- Mg2Cd2ZnS5 (space group I-4m2): PBEsol ΔHf -0.98 eV atom⁻¹
- Ti-Cr compound TiCr5 (space group C2/m): PBEsol lowest zone-centre optic mode frequency (negative when imaginary) 214.8 cm⁻¹
- Rh-Ni-Ru-Al compound Rh4NiRuAl6 (space group I4/mmm): PET-OMat-S (machine-learned potential) (remark: without LO-TO splitting) highest optical phonon frequency at Γ 380 cm⁻¹
- InGaSeTe (space group P3m1), -0.5% (0001) biaxial strain: HSE06+D3 mean atomic volume 30.2 Å³ per atom
- Hf3S2Se2Te2 (space group C2/m): rVV10 bulk elastic modulus 30 GPa
- ScPdNi4 (space group F-43m), +3% uniaxial strain along [110]: SevenNet-0 (machine-learned potential) mean atomic volume 13.1 Å³ per atom
- ordered In0.25Al0.75P (space group Pmm2): r2SCAN crystal density 3.056 g/cm3, average nearest-neighbour interatomic distance 2.390 Å, cell length a 3.942 Å, unit-cell edge length b 7.898 Å, lattice constant c 5.579 Å, average distance from the P site to its 4 nearest neighbors 2.418 Å
- Zr2TeSe6 (space group C2/m): r2SCAN+rVV10 ΔHf -1.03 eV atom⁻¹
- SnGeSTe (space group Pm): rev-vdW-DF2 lowest zone-centre optic mode frequency (negative when imaginary) 51.59 cm⁻¹
- Cd2Hg2STe3 (space group Pmm2): PBEsol lowest zone-centre optic mode frequency (negative when imaginary) 21.42 cm⁻¹, directionally averaged lattice thermal conductivity κL at 300 K 1.035 W/mK, κl,avg (300 K, no isotope scattering) 1.039 W/mK
- TaNb3B4 (space group Cm): r2SCAN electronic DOS in a window of about ±0.2 eV centered on the Fermi energy 0.238 states/eV per atom
- ordered In0.5Al0.5N (space group P3m1), uniaxial strain ε = +1% along [0001]: PBEsol mean strain normal to the load axis -0.249 %